Calculated properties

With GGA-PBEsol, we obtain for MgGeN2 (R3m) (remark: doubtful) a shortest Ge–neighbor distance in the first coordination shell of 1.759 Å and a d_max from Ge to its first coordination shell of 1.759 Å.